r2SCAN with semicore states gives an O atom (bonded to 1 In and 2 Ga at 1.81 to 2.20 Å) in amorphous InGaO_x (In/Ga = 1/5) (defect-free, quenched sample 6) (remark: such values missed their lab check; a learned potential made the glass) a ¹⁷O quadrupolar coupling constant C_Q of 5.37 MHz.

r²SCAN predicts that an O atom (bonded to 3 In and 1 Zn; 3.51 Å from the defect) at an O vacancy (charge 0; the missing O was bonded to 2 In, 1 Ga and 1 Zn; nearest metals In at 1.7 Å, Ga at 1.8 Å, In at 2.7 Å, Zn at 2.7 Å and Ga at 3.6 Å) in non-crystalline In–Ga–Zn oxide with [In]:[Ga]:[Zn] = 3:1:2 (remark: such values missed their lab check; a learned potential made the glass) has a ¹⁷O quadrupolar coupling constant C_Q of -2.30 MHz and a quadrupolar asymmetry parameter η$_Q$ of 0.47.

r2SCAN with semicore states gives an O atom (bonded to 2 Ga and 2 Zn at 1.88 to 2.26 Å) in amorphous GaZnO_x (Ga/Zn = 2/1) (defect-free, quenched sample 6) (remark: such values missed their lab check; a learned potential made the glass) a ¹⁷O quadrupolar coupling constant C_Q of 2.44 MHz.

HSE06 on r2SCAN geometries predicts that an O atom (bonded to 3 In and 1 Zn; 3.21 Å from the defect) at an O vacancy with one H 3.2 Å away (charge -1; as H on metal; the missing O was bonded to 3 In and 1 Ga; the metals nearest to the vacant site are Zn at 1.4 Å, In at 1.8 Å, In at 2.3 Å, Ga at 3.0 Å and Ga at 3.5 Å) in InGaZnO$_4$ (amorphous, low density, 5.53 g/cm³) (remark: such values missed their lab check; a learned potential made the glass; metals trap two of the electrons, and in HSE06 such forms are almost never as stable as charge +1; includes a lasting rearrangement of the glass) has a ¹⁷O quadrupolar coupling constant C_Q of -1.85 MHz.

LAK on r2SCAN geometries gives an O atom (bonded to 4 In; 2.62 Å from the defect) at an O vacancy holding one H (charge +1; as H on metal; the missing O was bonded to 4 In; nearest metals In at 2.1 Å, In at 2.3 Å, In at 2.5 Å, In at 2.6 Å and Ga at 3.3 Å) in amorphous In-Ga-Zn oxide (In:Ga:Zn = 4:1:1) (remark: such values missed their lab check; a learned potential made the glass; the sign means little, as η is near 1) a ¹⁷O quadrupolar coupling constant C_Q of -2.60 MHz.

LAK on r2SCAN geometries gives an O atom (bonded to 3 Ga at 1.83 to 2.03 Å) in Ga$_2$O$_3$ with an amorphous structure (defect-free, quenched sample 5) (remark: such values missed their lab check; a learned potential made the glass) a ¹⁷O quadrupolar coupling constant C_Q of 4.50 MHz.

LAK on r2SCAN geometries predicts that an O atom (bonded to 3 In and 1 Zn; 3.85 Å from the defect) at interstitial H (charge -1; as H on metal; nearest metals In at 1.7 Å, In at 2.0 Å, In at 3.1 Å, In at 3.5 Å and Ga at 3.7 Å) in amorphous In-Ga-Zn oxide (In:Ga:Zn = 10:1:1) (remark: such values missed their lab check; a learned potential made the glass; usually not the lowest form at this charge) has a ¹⁷O quadrupolar coupling constant C_Q of 1.84 MHz.

LAK on r2SCAN geometries predicts that an O atom (bonded to 2 In and 1 Ga; 3.72 Å from the defect) at an O vacancy holding two H (charge 0; as two H on metals; the missing O was bonded to 3 In and 1 Zn; nearest metals In at 2.1 Å, In at 2.1 Å, Zn at 2.3 Å, In at 2.5 Å and Zn at 2.9 Å) in amorphous In-Ga-Zn oxide (In:Ga:Zn = 3:1:1) (remark: such values missed their lab check; a learned potential made the glass) has a ¹⁷O quadrupolar coupling constant C_Q of 5.66 MHz.

HSE06 on r2SCAN geometries predicts that an O atom (bonded to 2 Ga and 1 Zn; 3.41 Å from the defect) at interstitial H (charge +1; as a hydroxyl; nearest metals Ga at 2.4 Å, Zn at 2.6 Å, Zn at 2.9 Å, Ga at 3.2 Å and Zn at 3.2 Å) in amorphous Ga-Zn oxide (Ga:Zn = 1:1) (remark: such values missed their lab check; a learned potential made the glass; includes a lasting rearrangement of the glass) has a ¹⁷O quadrupolar coupling constant C_Q of 5.68 MHz.

r²SCAN gives an O atom (bonded to 1 In and 2 Ga; 2.68 Å from the defect) at interstitial H (charge -1; as H on metal; nearest metals Ga at 1.6 Å, In at 2.3 Å, In at 2.9 Å, In at 3.5 Å and In at 3.6 Å) in amorphous InGaO_x (In/Ga = 2/1) (remark: such values missed their lab check; a learned potential made the glass; usually not the lowest form at this charge; includes a lasting rearrangement of the glass) a ¹⁷O quadrupolar coupling constant C_Q of 4.69 MHz and a quadrupolar asymmetry parameter η$_Q$ of 0.14.

HSE06 on r2SCAN geometries predicts that an O atom (bonded to 3 In; 3.56 Å from the defect) at an O vacancy (charge 0; the missing O was bonded to 3 In and 1 Zn; nearest metals Zn at 1.6 Å, In at 2.0 Å, In at 2.0 Å, In at 2.9 Å and In at 3.1 Å) in amorphous InZnO_x (In/Zn = 1/1) (remark: such values missed their lab check; a learned potential made the glass) has a ¹⁷O quadrupolar coupling constant C_Q of 5.94 MHz.

LAK on r2SCAN geometries gives an O atom (bonded to 2 Ga and 1 Zn at 1.87 to 1.93 Å) in amorphous In-Ga-Zn oxide (In:Ga:Zn = 1:4:1) (defect-free, quenched sample 3) (remark: such values missed their lab check; a learned potential made the glass; the sign means little, as η is near 1) a ¹⁷O quadrupolar coupling constant C_Q of 4.21 MHz.

r²SCAN gives an O atom (bonded to 2 In and 2 Ga; to 1 In and 2 Ga without the defect; 2.49 Å from the defect) at an O vacancy holding one H (charge -1; as H on metal; the missing O was bonded to 2 In and 1 Ga; nearest metals In at 1.9 Å, In at 1.9 Å, Ga at 1.9 Å, In at 3.3 Å and Ga at 3.5 Å) in amorphous InGaO_x (In/Ga = 1/2) (remark: such values missed their lab check; a learned potential made the glass; metals trap two of the electrons, and in HSE06 such forms are almost never as stable as charge +1) a ¹⁷O quadrupolar coupling constant C_Q of 1.63 MHz and a quadrupolar asymmetry parameter η$_Q$ of 0.69.

r2SCAN with semicore states predicts that an O atom (bonded to 2 In and 2 Zn at 1.96 to 2.18 Å) in amorphous InZnO_x (In/Zn = 1/2) (defect-free, quenched sample 6) (remark: such values missed their lab check; a learned potential made the glass) has a ¹⁷O quadrupolar coupling constant C_Q of -1.36 MHz.

r2SCAN with semicore states predicts that an O atom (bonded to 2 Ga and 1 Zn at 1.80 to 1.97 Å) in non-crystalline In–Ga–Zn oxide with [In]:[Ga]:[Zn] = 1:2:1 (defect-free, quenched sample 8) (remark: such values missed their lab check; a learned potential made the glass) has a ¹⁷O quadrupolar coupling constant C_Q of 5.56 MHz.

HSE06 on r2SCAN geometries predicts that an O atom (bonded to 1 Ga and 2 Zn; 3.68 Å from the defect) at an O vacancy (charge 0; the missing O was bonded to 1 Ga and 2 Zn; nearest metals Ga at 1.5 Å, Zn at 1.5 Å, Zn at 2.1 Å, Ga at 3.2 Å and Zn at 3.4 Å) in amorphous Ga-Zn oxide (Ga:Zn = 1:2) (remark: such values missed their lab check; a learned potential made the glass; the sign means little, as η is near 1) has a ¹⁷O quadrupolar coupling constant C_Q of -4.44 MHz.

r²SCAN gives an O atom (neighbours Ga at 1.88 Å (which has 5 O), Ga at 1.92 Å (3 O), In at 2.08 Å (5 O); 3.23 Å from the defect) at an O vacancy with one H 3.2 Å away (charge -1; as H on metal; the missing O was bonded to 1 In and 2 Ga; the metals nearest to the vacant site are In at 1.7 Å, Ga at 1.7 Å, Ga at 2.2 Å, Ga at 2.6 Å and Ga at 3.5 Å) in amorphous InGaO_x (In/Ga = 1/1) (remark: such values missed their lab check; a learned potential made the glass; metals trap two of the electrons, and in HSE06 such forms are almost never as stable as charge +1; includes a lasting rearrangement of the glass) a ¹⁷O quadrupolar coupling constant C_Q of 4.57 MHz and a quadrupolar asymmetry parameter η$_Q$ of 0.43.

LAK on r2SCAN geometries predicts that an O atom (bonded to 3 Ga at 1.83 to 1.92 Å) in non-crystalline In–Ga–Zn oxide with [In]:[Ga]:[Zn] = 2:3:1 (defect-free, quenched sample 8) (remark: such values missed their lab check; a learned potential made the glass) has a ¹⁷O quadrupolar coupling constant C_Q of 5.08 MHz.

r2SCAN with semicore states predicts that an O atom (bonded to 3 In and 1 Zn at 2.05 to 2.29 Å) in non-crystalline In–Ga–Zn oxide with [In]:[Ga]:[Zn] = 2:1:3 (defect-free, quenched sample 6) (remark: such values missed their lab check; a learned potential made the glass) has a ¹⁷O quadrupolar coupling constant C_Q of -1.85 MHz.

HSE06 on r2SCAN geometries predicts that an O atom (bonded to 2 In and 1 Zn; 3.71 Å from the defect) at an O vacancy (charge 0; the missing O was bonded to 1 In and 3 Zn; nearest metals In at 1.8 Å, Zn at 1.9 Å, Zn at 2.1 Å, Zn at 2.7 Å and Zn at 3.7 Å) in non-crystalline In–Ga–Zn oxide with [In]:[Ga]:[Zn] = 5:1:6 (remark: such values missed their lab check; a learned potential made the glass; the sign means little, as η is near 1) has a ¹⁷O quadrupolar coupling constant C_Q of -4.92 MHz.

LAK on r2SCAN geometries gives an O atom (bonded to 3 Ga; 2.95 Å from the defect) at interstitial H (charge -1; as H on metal; nearest metals Ga at 1.5 Å, Zn at 2.2 Å, Ga at 2.7 Å, Ga at 3.0 Å and Ga at 3.3 Å) in amorphous GaZnO_x (Ga/Zn = 5/1) (remark: such values missed their lab check; a learned potential made the glass; usually not the lowest form at this charge; includes a lasting rearrangement of the glass) a ¹⁷O quadrupolar coupling constant C_Q of 4.24 MHz.

LAK on r2SCAN geometries predicts that an O atom (bonded to 2 In and 2 Ga; 3.41 Å from the defect) at an O vacancy holding one H (charge -1; as H on metal; the missing O was bonded to 1 In, 1 Ga and 1 Zn; nearest metals In at 1.9 Å, Ga at 2.0 Å, Zn at 2.4 Å, In at 2.5 Å and Ga at 3.0 Å) in non-crystalline In–Ga–Zn oxide with [In]:[Ga]:[Zn] = 3:2:1 (remark: such values missed their lab check; a learned potential made the glass; it may ionize in a larger cell; metals trap two of the electrons, and in HSE06 such forms are almost never as stable as charge +1; includes a lasting rearrangement of the glass) has a ¹⁷O quadrupolar coupling constant C_Q of -3.33 MHz.

HSE06 on r2SCAN geometries gives an O atom (bonded to 1 Ga and 2 Zn; 3.88 Å from the defect) at an O vacancy (charge +2; the missing O was bonded to 1 Ga and 2 Zn; nearest metals Zn at 1.8 Å, Ga at 2.4 Å, Zn at 2.5 Å, Zn at 2.7 Å and Ga at 2.8 Å) in non-crystalline In–Ga–Zn oxide with [In]:[Ga]:[Zn] = 1:3:6 (remark: such values missed their lab check; a learned potential made the glass; includes a lasting rearrangement of the glass) a ¹⁷O quadrupolar coupling constant C_Q of 4.59 MHz.

r²SCAN gives an O atom (bonded to 1 In and 3 Zn; 3.51 Å from the defect) at an O vacancy holding one H (charge +1; as H on metal; the missing O was bonded to 2 In and 1 Zn; nearest metals Zn at 2.0 Å, In at 2.1 Å, In at 2.5 Å, Zn at 2.8 Å and Zn at 3.2 Å) in amorphous In-Zn oxide (In:Zn = 1:5) (remark: such values missed their lab check; a learned potential made the glass) a ¹⁷O quadrupolar coupling constant C_Q of -2.34 MHz and a quadrupolar asymmetry parameter η$_Q$ of 0.10.

r²SCAN predicts that an O atom (bonded to 4 Zn; 2.10 Å from the defect) at interstitial H (charge -1; as a hydroxyl; nearest metals Zn at 2.4 Å, Zn at 2.5 Å, Zn at 2.6 Å, Zn at 2.6 Å and Zn at 2.8 Å) in amorphous Ga-Zn oxide (Ga:Zn = 1:5) (remark: such values missed their lab check; a learned potential made the glass; it may ionize in a larger cell; metals trap two of the electrons, and in HSE06 such forms are almost never as stable as charge +1; includes a lasting rearrangement of the glass) has a ¹⁷O quadrupolar coupling constant C_Q of -1.20 MHz and a quadrupolar asymmetry parameter η$_Q$ of 0.85.

r2SCAN with semicore states gives an O atom (bonded to 1 Ga and 3 Zn at 1.85 to 2.34 Å) in non-crystalline In–Ga–Zn oxide with [In]:[Ga]:[Zn] = 1:1:2 (defect-free, quenched sample 7) (remark: such values missed their lab check; a learned potential made the glass) a ¹⁷O quadrupolar coupling constant C_Q of 3.22 MHz.

LAK on r2SCAN geometries gives an O atom (neighbours In at 2.06 Å (which has 5 O), Zn at 2.07 Å (4 O), In at 2.22 Å (6 O), In at 2.26 Å (5 O); 2.63 Å from the defect) at interstitial H (charge -1; as H on metal; nearest metals In at 1.8 Å, In at 2.3 Å, In at 2.5 Å, In at 3.1 Å and In at 3.1 Å) in amorphous InZnO_x (In/Zn = 5/1) (remark: such values missed their lab check; a learned potential made the glass; usually not the lowest form at this charge; includes a lasting rearrangement of the glass) a ¹⁷O quadrupolar coupling constant C_Q of -1.49 MHz and a quadrupolar asymmetry parameter η$_Q$ of 0.81.

LAK on r2SCAN geometries predicts that an O atom (bonded to 1 In and 3 Zn at 1.93 to 2.25 Å) in amorphous InZnO_x (In/Zn = 1/3) (defect-free, quenched sample 7) (remark: such values missed their lab check; a learned potential made the glass) has a ¹⁷O quadrupolar coupling constant C_Q of 0.59 MHz.